Calculated properties

formula & space group & system & functional & result \\
\hline
francium copper vanadium fluoride FrCuVF6 & Imma & - & r²SCAN+U & electron density-of-states effective mass 7.0 m_0; effective DOS N$_{c}$ (T = 300 K) 4.6e+20 per cm³; energy offset of the next same-spin conduction band 2.41 eV; separation between the spin-up and spin-down conduction band minima 0.12 eV; hole eff. mass 6.4 m_0; hole DOS effective mass 5.0 m_0 \\
In$_{2}$SnSb$_{3}$ & Cc & - & r²SCAN+rVV10 & mean atoms-in-molecules (AIM) basin volume for In 28.4 Å³; mean atoms-in-molecules (AIM) basin volume for Sn 32.3 Å³; mean atoms-in-molecules (AIM) basin volume for Sb 41.7 Å³ \\
VSe4 & C2/c & - & r²SCAN+rVV10 & conduction-band effective mass 0.49 m_0 \\
monoclinic Sr$_{2}$MnMoO$_{6}$ & - & - & r²SCAN+U & B$_{0}$ 136 GPa \\
Nb$_{2}$W$_{3}$Mo$_{6}$ & C2/m & - & DFT (r2SCAN) & mean atoms-in-molecules (AIM) basin volume for Nb 14.7 Å³; mean atoms-in-molecules (AIM) basin volume for W 17.6 Å³; mean atoms-in-molecules (AIM) basin volume for Mo 15.8 Å³ \\
BaCaBi & I4/mmm & - & r²SCAN+rVV10 & absorptance averaged over the solar spectrum in the opaque limit 65 %; luminous transmittance of a 10 nm thick film 41 %; width of the hyperbolic region 0.00 eV; mean ε2 over 800–2500 nm (interband only, no Drude term) 5.2 \\
Sr$_{3}$Ag$_{2}$Sn$_{7}$ & P2/m & - & DFT (r2SCAN) & mean atomic volume 28.4 A^3/atom \\
RbNiPaTe$_{4}$ & P2$_{1}$/m & - & r²SCAN+rVV10 & mean atomic volume 30.9 A^3/atom \\
SrNiRhSn$_{2}$ & P4/nmm & - & DFT (r2SCAN) & C11 146 GPa; C12 56.2 GPa; C13 68.2 GPa; C33 125 GPa; C44 43.5 GPa; C66 47.2 GPa \\
SnMo(PO$_{4}$)$_{2}$ & C2/m & 119Sn nuclear gamma resonance (NGR) spectrum & DFT (r2SCAN) & Sn IS vs. CaSnO$_{3}$ or SnO$_{2}$ 4.61 mm/s; nuclear quadrupole splitting of Sn 0.74 mm/s; electric field gradient (EFG) V$_{zz}$ at tin nuclei -8.36 ×10²¹ V/m²; EFG asymmetry (Sn) 0.67 \\
NaCeClF$_{4}$ & C2/m & - & r²SCAN shifted to the HSE06 gap & calculated absorption threshold measured from the band-gap energy 0.04 eV; energy at which direct absorption first reaches 10 per micrometre 2.71 eV; α at 589 nm (direct transitions only) 0.00 per μm; ideal PCE at 0.5 μm absorber thickness (direct transitions only) 13.8 % \\
C$_{6}$H$_{6}$AsBrO$_{3}$ & P2$_{1}$/c & - & r²SCAN+rVV10 shifted to the HSE06 gap & long-wavelength refractive index 1.80; optical dielectric constant 3.24; refractive index at 589 nm 1.84; optical birefringence (λ → ∞) 0.255; 589 nm birefringence 0.288; Abbe number 26 \\
Sc$_{4}$PbC$_{2}$Bi & P$\bar{6}$m2 & - & DFT (r2SCAN) & mean ε2 over 800–2500 nm (interband only, no Drude term) 23 \\
ScZrCoRh & F-43m & - & DFT (r2SCAN) & CIELAB lightness 75; a* value 2; yellowness (b*) 4; chroma (C*$_{ab}$) 5 \\
Mg$_{2}$NiZn$_{2}$ & Ibam & - & DFT (r2SCAN) & ε$_{2}$^inter(0.5 eV) 113; ε$_{2}$^inter(0.75 eV) 103; ε$_{2}$^inter(1 eV) 65; ε$_{2}$^inter(1.25 eV) 40; ε$_{2}$^inter(1.5 eV) 32; ε$_{2}$^inter(2 eV) 20 \\
AgCrSnSe$_{2}$S$_{2}$ & Imm2 & - & DFT (r2SCAN) & c-axis electron effective mass 0.24 m_0; m$_{e}$* along a 0.25 m_0; m$_{e}$* along b 0.48 m_0 \\